Q: What does r²SCAN + spin-orbit coupling give for VO₂F (Pbcm)?
A: The VB spin splitting is 0.00 meV, the valence-band linear Rashba/Dresselhaus spin-splitting coefficient is 0.00 eV Å, the CB spin splitting is 0.00 meV and the conduction-band spin-splitting coefficient α is 0.00 eV Å.

Task: estimate the r²SCAN + spin-orbit coupling result for olivine-type MgAl₂S₄.
Answer: VB spin splitting 0.00 meV, valence-band linear Rashba/Dresselhaus spin-splitting coefficient 0.00 eV Å, CB spin splitting 0.00 meV and conduction-band spin-splitting coefficient α 0.00 eV Å

Q: What does r²SCAN + spin-orbit coupling give for C₁₆H₂₈N₂O₁₆S₂ (P1̄)?
A: The VB spin splitting is 0.00 meV, the valence-band linear Rashba/Dresselhaus spin-splitting coefficient is 0.00 eV Å, the CB spin splitting is 0.00 meV and the conduction-band spin-splitting coefficient α is 0.00 eV Å.

Q: What does r²SCAN + spin-orbit coupling give for RbK2AgBr4 (Cmcm)?
A: The VB spin splitting is 0.00 meV, the valence-band linear Rashba/Dresselhaus spin-splitting coefficient is 0.00 eV Å, the CB spin splitting is 0.00 meV and the conduction-band spin-splitting coefficient α is 0.00 eV Å.

Q: What does r²SCAN + spin-orbit coupling give for C24H12Br2O6 (P-1)?
A: The VB spin splitting is 0.00 meV, the valence-band linear Rashba/Dresselhaus spin-splitting coefficient is 0.00 eV Å, the CB spin splitting is 0.00 meV and the conduction-band spin-splitting coefficient α is 0.00 eV Å.

Q: What does r²SCAN + spin-orbit coupling give for Zn₂TeF₈ (C2/m)?
A: The VB spin splitting is 0.00 meV, the valence-band linear Rashba/Dresselhaus spin-splitting coefficient is 0.00 eV Å, the CB spin splitting is 0.00 meV and the conduction-band spin-splitting coefficient α is 0.00 eV Å.

Task: estimate the r²SCAN + spin-orbit coupling result for FrLi5(BO3)2 (C2/c).
Answer: VB spin splitting 0.00 meV, valence-band linear Rashba/Dresselhaus spin-splitting coefficient 0.00 eV Å, CB spin splitting 0.00 meV and conduction-band spin-splitting coefficient α 0.00 eV Å

Task: estimate the r²SCAN + spin-orbit coupling result for Li3SbO4 (P2/c).
Answer: VB spin splitting 0.00 meV, valence-band linear Rashba/Dresselhaus spin-splitting coefficient 0.00 eV Å, CB spin splitting 0.00 meV and conduction-band spin-splitting coefficient α 0.00 eV Å

Task: estimate the r²SCAN + spin-orbit coupling result for C₂₈H₂₈N₄O₂S₂ (P1̄).
Answer: VB spin splitting 0.00 meV, valence-band linear Rashba/Dresselhaus spin-splitting coefficient 0.00 eV Å, CB spin splitting 0.00 meV and conduction-band spin-splitting coefficient α 0.00 eV Å

Task: estimate the r²SCAN + spin-orbit coupling result for Rb₃TiOF₅ (I4mm).
Answer: VB spin splitting 0.00 meV and CB spin splitting 0.00 meV

Q: What does r²SCAN + spin-orbit coupling give for KNaTl₂Br₈ (I4̄)?
A: The VB spin splitting is 0.00 meV and the CB spin splitting is 0.00 meV.

Task: estimate the r²SCAN + spin-orbit coupling result for C₁₄H₁₅NO₄ (C2/c).
Answer: VB spin splitting 0.00 meV, valence-band linear Rashba/Dresselhaus spin-splitting coefficient 0.00 eV Å, CB spin splitting 0.00 meV and conduction-band spin-splitting coefficient α 0.00 eV Å

Task: estimate the r²SCAN + spin-orbit coupling result for ZnAlBS₄ (I4̄).
Answer: VB spin splitting 5 meV and CB spin splitting 0.00 meV

Task: estimate the r²SCAN + spin-orbit coupling result for anorthite (CaAl2Si2O8) (P-1).
Answer: VB spin splitting 0.00 meV, valence-band linear Rashba/Dresselhaus spin-splitting coefficient 0.00 eV Å, CB spin splitting 0.00 meV and conduction-band spin-splitting coefficient α 0.00 eV Å

Task: estimate the r²SCAN + spin-orbit coupling result for titanite (CaTiSiO₅) (C2/c).
Answer: VB spin splitting 0.00 meV, valence-band linear Rashba/Dresselhaus spin-splitting coefficient 0.00 eV Å, CB spin splitting 0.00 meV and conduction-band spin-splitting coefficient α 0.00 eV Å

Task: estimate the r²SCAN + spin-orbit coupling result for CrO₂Cl₂ (P2₁).
Answer: VB spin splitting 4 meV, valence-band linear Rashba/Dresselhaus spin-splitting coefficient 0.08 eV Å and CB spin splitting 0.00 meV